## AuTl2As (Cmcm)
HSE06 results
theoretical band gap: 0.00 eV

## La(CN2)F (Cmcm)
HSE06 results
theoretical least direct gap: 3.95 eV